Computed values

Crystal & Symmetry & System & Method & Remark & Result \\
\hline
an extra F atom in amorphous W36Si14N50 & - & in one cell, at the most stable site, with nearby atoms W 2.10, W 2.17, N 2.45 Å away, without zero-point energy & PBEsol on rescaled r²SCAN geometries & not checked against measurements; a cell of the glass isn't fully settled; a learned potential made the glass & solution energy E$_{sol}$ at the lowest-energy site (per atom, referenced to F$_{2}$ gas) -3.66 eV \\
Ru(10-10) with 1.1 Br per nm² on its terrace & - & etch step *Ru + *Br → RuBr(g) (the Ru is an adatom, and takes Br from the terrace), 0.92 nm² cell & RPBE//r²SCAN+rVV10 & not checked against measurements; another form of the site takes a further ligand with no barrier; its electronic state is in doubt; r2SCAN+rVV10's magnetism here may be an artefact & E$_{a}$ 0.38 eV; reverse barrier height referenced to the adsorbed products 0.41 eV \\
gas-phase oxygen transfer Rh(MeCp) + N2O → RhO(MeCp) + N2 & - & - & PW6B95-D3(BJ)//ωB97X-D3(BJ) & the same calculation in ωB97M-V missed its lab check on activation energies; a far lower saddle may exist & transition-state enthalpy relative to the separated reactants at 298 K for the triplet pathway -32.6 kJ mol⁻¹ \\
H transport along the coincidence interface of Ru(0001) with TiN(111), N-terminated & - & surface cell ratio 16:13, misorientation 13.9°, ε1 = 0.3% and ε2 = 0.3% in TiN & RPBE & the same calculation in r2SCAN missed its lab check; an idealized interface & diffusion barrier of interstitial H along [2$\bar{1}$$\bar{1}$0] 0.63 eV; diffusion barrier of interstitial H along [01$\bar{1}$0] 0.63 eV \\
monoclinic HfO$_{2}$ & P2$_{1}$/c, monoclinic & carbon incorporated on the oxygen sublattice paired with an oxygen monovacancy, O sites with 4 Hf ligands, mean bond length 2.20 Å, and 3 Hf ligands, mean bond length 2.08 Å, net spin moment 0 μB when the charge is +2 and 1 μB when it is +1, metastable geometry at charge +2 & HISS & one charge is never the lowest (negative U); a lower electronic state was found; the carrier changes its orbital on the way; one vibration describes it poorly; the host also self-traps holes; such barriers missed their lab check, and real ones can be far lower & classical barrier to hole trapping by the defect in charge state +1, from configuration-coordinate curves 0.26 eV \\
O_i near the a-HfO$_{2}$/a-SiO$_{2}$ interface & - & located 1.0 Å from interface 2 within a-HfO$_{2}$, at q = +2 bonded to 2 Hf + 1 O, at q = -2 bonded to 2 Hf + 1 Si & HISS & one site in one model; a metastable level in HSE06; the glass itself may hold the carrier; the defect moves or rebonds away from this site; the same calculation in HSE06 missed its lab check & (+1/0) charge transition level above the VBM of amorphous HfO$_{2}$ 0.87 eV \\
amorphous SiO2 with 4.1 OH per nm² & - & band of the bend of OH bonded to Si (the highest in wavenumber of 3 such; one mode per cell) at the reacting site before the step O-H* + O-Hf(OH)3* → (O)2Hf(OH)2* + H2O (earlier: HfCl4 binds at O-H and loses Cl as HCl, then H2O replaces the grafted group's Cl with OH, releasing HCl (three times)), 1.5 nm² cell & rev-vdW-DF2 & not checked against measurements; one small patch, and a learned potential made the glass & surface-normal component of the infrared intensity per cell 0.1 km/mol \\
adsorbed CHCHCHCC on Al-terminated Ni$_{2}$Al$_{3}$(10$\bar{1}$1) & - & - & optB88-vdW//rev-vdW-DF2 & the same calculation in rev-vdW-DF2 missed its lab check & formation energy referenced to gas-phase CH$_{4}$ and H$_{2}$ 5.24 eV \\
N$_{2}$H$_{4}$(ads) → NH$_{2}$NH(ads) + H(ads) on acetylacetonate-covered Ir(211) (1.6 ligands/nm²) & - & 1.82 nm² cell, acac: acetylacetonate & optB88-vdW//rev-vdW-DF2 & not checked against measurements; the layer rearranges into a higher form than its reference, and a lower one may exist; the layer has a lower arrangement that the search missed; the search may have missed a lower arrangement of the layer & energy change of the surface reaction, each species adsorbed on its own -0.27 eV \\
AlH$_{2}$Cl adsorbed on Al-terminated D023-ZrAl$_{3}$(110) & - & - & rev-vdW-DF2 & - & shortest Al-Al bond length at the adsorbate/surface interface 2.64 angstrom; nearest surface Zr distance from adsorbate Al 2.86 angstrom; nearest surface Al distance from adsorbate H 1.75 angstrom; d_Al–Cl of the adsorbed species 2.15 angstrom; d_Al–H of the adsorbed species 1.79 angstrom \\
amorphous In2O3 & - & O atom (bonded to 4 In; 3.36 Å from the defect) at an O vacancy holding one H (charge +1; as H on metal; the missing O was bonded to 4 In; nearest metals In at 2.3 Å, In at 2.4 Å, In at 2.5 Å, In at 2.5 Å and In at 3.0 Å) & LAK on r²SCAN geometries & such values missed their lab check; a learned potential made the glass & ¹⁷O C_Q 1.71 MHz \\
clean amorphous InGaZnO$_{4}$ after addition of HF at 3.4 nm⁻² & - & recoil ejection of F from the surface, F atom 0.90 Å below the topmost atom, with 1 F-In bond to the surface, recoil along the outward surface normal, 1.16 nm² cell, 0 K & r²SCAN molecular dynamics & not checked against measurements; a learned potential made the glass & est. post-escape outward K.E. of F (recoil energy 7.705 eV) 1.64 eV \\
AlI$_{3}$(ads) on (Al,Ir)-terminated IrAl(110) with F preadsorbed at 9.8 nm⁻² & - & 1.02 nm² surface supercell & rev-vdW-DF2 & the surface itself rearranges; the layer rearranges into a higher form than its reference, and a lower one may exist; an adsorbate has partly split; it may split as it lands; a ligand has nearly left the adsorbed molecule; the layer has a lower arrangement that the search missed; the search may have missed a lower arrangement of the layer; may include a further rebuilding of the surface & nearest surface Ir distance from adsorbate Al 2.70 angstrom; shortest Al-Al bond length at the adsorbate/surface interface 2.81 angstrom; nearest surface Ir distance from adsorbate I 2.80 angstrom; nearest surface Al distance from adsorbate I 2.95 angstrom; r$_{max}$(Al–I), adsorbate-internal bonds 3.07 angstrom \\
third transition state in the aqueous cleavage of the W-O bond of WO2(OH)-OWO2OH (a cluster model of WO3) by oxalic acid & - & 3 further explicit waters, etchant at 1 mol/L, a path on which the metal first binds the new group; at this point: W-O breaks & ωB97M-V/SMD//B3LYP-D4 & - & W-O Wiberg bond order (bond to the leaving group) 0.04; intrinsic atomic orbital partial charge on the central tungsten atom 2.09 e; net atomic charge of the leaving O from IAO population analysis -0.68 e \\
β-Si$_{3}$N$_{4}$(0001) functionalized with NH$_{2}$ at 6.0/nm² and NH at 6.0/nm² & - & band of the antisymmetric Si-N stretch of NH bonded to two Si (one mode per cell) at the reacting site after the step N-H* + MoF6 → N-MoF5* + HF, 1.5 nm² supercell & DFT (PBEsol) & other bonds also changed, which the equation doesn't show; the product may have lower forms & average length of the stretching bonds 1.716 angstrom \\
clean Si(100)-p(2×2) surface with asymmetric dimers & - & N atom (bonded to 2 H and C, and to Si of the surface) of intact adsorbed EtNH2, surface concentration Γ = 0.85 nm⁻² & r²SCAN ΔSCF on r²SCAN+rVV10 geometries & - & N 1s binding energy (referenced to the vacuum level of the adsorbate-free surface, calibrated to one measured line) 406.44 eV \\
polar orthorhombic (Pca21) ZrO2 with Ba on 3.12% of the cation sites and W on 3.12% of the cation sites & - & stress-free, one quasi-random Zr30BaWO64 cell, lowest unconstrained path found for polarization reversal in 32 formula units & HSE06 on r²SCAN+rVV10 geometries & not checked against measurements & switching barrier E$_{b}$ 9.5 meV per formula unit \\
theta-Al$_{2}$O$_{3}$ & - & hafnium incorporated on the aluminum sublattice paired with an aluminum monovacancy, charge +1, spin 3/2, on the Al site with 4 O at a mean 1.77 Å and the Al site with 4 O at a mean 1.77 Å, about Cs symmetry, nucleus: Hf with 6 O at 1.98 to 2.16 Å, part of the defect, 3.41 Å from the atom with the most spin & HSE06 hybrid DFT & the ground state is unsure & atomic spin population (Voronoi partitioning) -0.006 electrons; N$_{d}$↑ − N$_{d}$↓ in the atom's PAW sphere -0.008 electrons \\
a parallel bilayer of GaS midway between AbbA BccB and AbbA CaaC stacking & - & at -2% biaxial strain, sites lettered from the bottom, anions in capitals & HSE06-D3(BJ) on r²SCAN+rVV10 geometries & not checked against measurements; sensitive to the layer spacing, which this method didn't relax & sliding energy measured from the AbbA BccB registry 16.79 meV per unit cell \\
the gas-phase dissociative ionization e⁻ + BMe3(thf) → BMe3 + THF⁺ + 2 e⁻ & - & thf: tetrahydrofuran & ωB97M-V//ωB97X-D3(BJ) & not checked against measurements & thermochemical threshold at 0 K 9.52 eV \\
F-43m InSb host with selenium incorporated at 1.56% of the antimony lattice positions (2.3×10²⁰ cm⁻³) & - & periodic doping, neutral charge state, lattice vectors held at pristine r2SCAN+rVV10 values, SOC off & TASK on r²SCAN geometries & the same calculation in HSE06 missed its lab check & ΔE$_{BM}$ (pristine host, rigid-band model, equal electron density) 0.963 eV; optical effective mass for the same electron doping modeled by a rigid Fermi-level shift in the undoped host 0.175 m_e; unscreened plasma energy E$_{p}$ for an equal density of conduction electrons in the frozen band structure of the undoped crystal 1.33 eV \\
diamond(111), with one H on each top C atom & - & C atom (in C3H9Si; bonded to 3 H and Si; one of 3 alike) of the adsorbed product of the step C-H* + SiMe3(NMe2) → C-SiMe3* + HNMe2, coverage 1.14 per nm² & r²SCAN ΔSCF on r²SCAN+rVV10 geometries & its lab check passed, but had no case like this; the product may have lower forms & C 1s binding energy (referenced to the vacuum level of the adsorbate-free surface, calibrated to one measured line) 288.35 eV; binding energy offset of the carbon 1s photoemission peak from the substrate's own peak 0.15 eV; initial-state contribution to the C 1s core-level shift relative to the substrate peak -0.66 eV; C 1s core-level shift from the substrate line (final-state part only) 0.81 eV \\
clean Mo(110) & - & C atom (bonded to 3 H and Si; one of 4 alike) of intact adsorbed SiMe3(NHSiMe3), surface concentration Γ = 0.89 nm⁻² & PBEsol ΔSCF on r²SCAN+rVV10 geometries & not checked against measurements; the hole is probably overscreened in this small cell; a charge-transfer final state, so the main line may lie higher & core-level C 1s binding-energy shift (relative to C bonded to 3 H and Si in gaseous SiMe3(NHSiMe3), a mean over 4 such atoms, after adding the adsorbate-free surface's work function) 0.13 eV \\
cubic ordered Ga$_{0.25}$Al$_{0.75}$P & P$\bar{4}$3m, cubic & boron interstitial, ordered alloy, under the most favorable growth conditions for the defect, Δμ_B = -0.2 eV relative to the elemental phase & r²SCAN with HSE06 band edges & a lower state may be missing; not checked against measurements & defect formation energy of the +2 charge state for E$_{F}$ at the valence band edge 2.51 eV; defect formation energy of the +1 charge state for E$_{F}$ at the valence band edge 2.75 eV; defect formation energy of the 0 charge state for E$_{F}$ at the valence band edge 4.44 eV; defect formation energy of the -1 charge state for E$_{F}$ at the valence band edge 6.35 eV; defect formation energy of the -2 charge state for E$_{F}$ at the valence band edge 9.17 eV; defect formation energy of the -3 charge state for E$_{F}$ at the valence band edge 11.95 eV \\
B3-type AlN with cation-site occupancies of 25% Be and 25% Sn & - & stress-free, Al$_{24}$Be$_{12}$Sn$_{12}$N$_{48}$ SQS supercell, one configuration & r²SCAN+rVV10 & - & effective coordination number (ECN) of Al 4.0; mean interatomic distance from Al to its bonded neighbors 1.892 angstrom; effective coordination number (ECN) of Sn 4.0; mean interatomic distance from Sn to its bonded neighbors 2.046 angstrom; effective coordination number (ECN) of Be 3.9; mean interatomic distance from Be to its bonded neighbors 1.822 angstrom \\
surface reaction of acac ligands with adsorbed HCOOH to adsorbed Hacac and HCOO on Pt(111) & - & Hacac: acetylacetone (enol), acac: acetylacetonate & rev-vdW-DF2 & - & breaking O-H bond distance at the TS 1.24 angstrom; forming O-H bond distance at the TS 1.18 angstrom; magnitude of the imaginary frequency at the transition state in the rigid-slab approximation 457 cm^-1; Bader charge on the adsorbate in the transition state (net) -0.46 e; zero-point vibrational energy correction to the forward reaction barrier -0.08 eV \\
Hf_Si near the interface of amorphous SiO$_{2}$ capped with orthorhombic Hf$_{0.5}$Zr$_{0.5}$O$_{2}$(100) & - & z = 1.0 Å into a-SiO$_{2}$ (z = 0 at interface 2), bonding neighbors: 5 O & TASK & one site in one model; involves a charge at which the stack's own anions bond to each other; the same calculation in HSE06 missed its lab check & thermodynamic transition level (+2/0) with respect to the valence band maximum of orthorhombic Hf$_{0.5}$Zr$_{0.5}$O$_{2}$ 0.91 eV \\
ligand-exchange pathway from GaH$_{2}$(CH$_{3}$) + AlH$_{3}$ to GaH$_{3}$ + AlH$_{2}$(CH$_{3}$) in the gas phase & - & - & ωB97M-V//ωB97X-D3(BJ) & not checked against measurements & reaction enthalpy ΔH$_{r}$ (298 K) -12.5 kJ mol⁻¹; molar Gibbs energy change on reaction at 100 °C and a pressure of 1 bar -12.9 kJ mol⁻¹; molar Gibbs energy change on reaction at 200 °C and a pressure of 1 bar -13.0 kJ mol⁻¹; molar Gibbs energy change on reaction at 300 °C and a pressure of 1 bar -13.1 kJ mol⁻¹; molar Gibbs energy change on reaction at 400 °C and a pressure of 1 bar -13.3 kJ mol⁻¹ \\
monoclinic ZrO2 & P21/c & Y on Zr's site next to interstitial H, charge -1, spin 1/2, about C1 symmetry, nucleus: Zr with 7 O at 2.05 to 2.29 Å, 5.7 Å from the atom with the most spin & HSE06 hybrid DFT & not checked against measurements; this charge is never the stable one & C$_{Q}$(⁹¹Zr) -25.5 MHz; electric field gradient asymmetry parameter 0.19 \\
gas-phase reaction MoOCl4 + Si(OCH3)(OSiH3)3 → Mo(OSi(OSiH3)3)(CH3O)Cl4 & - & second reactant: a molecular model of a methoxy group; surface modeled: silica & transition-state theory with Eckart tunneling on PW6B95-D3(BJ)//ωB97X-D3(BJ) (ωB97X-V for some structures) & not checked against measurements & log10 k$_{HPL}$ at 100 °C (k in cm³/molecule/s) -24.9; log10 k$_{HPL}$ at 200 °C (k in cm³/molecule/s) -23.3; log10 k$_{HPL}$ at 300 °C (k in cm³/molecule/s) -22.3; log10 k$_{HPL}$ at 400 °C (k in cm³/molecule/s) -21.5 \\
amorphous gallium-zinc oxide (1:2 Ga:Zn) & - & Ga atom (bonded to 4 O at 1.78 to 1.89 Å), defect-free, melt-quenched sample 5 & LAK on r²SCAN geometries & such values missed their lab check; a learned potential made the glass & NQCC C_Q for Ga-71 25.7 MHz \\
clean Cu(111) & - & surface Cu atom (bonded to 9 Cu, and to Mo of the adsorbate; 0.2 Å below the adsorbate-free surface's top heavy atom) beside the adsorbed product of the step MoCl4* → MoCl3* + Cl* (earlier: MoCl5 dissociates at its bond to Cl), surface concentration Γ = 1.14 nm⁻² & r²SCAN on r²SCAN+rVV10 geometries & the product may have lower forms & initial-state Bader charge of Cu (no core hole) -0.18 e; Cu Bader charge (core-hole state, incl. hole charge) 0.31 e \\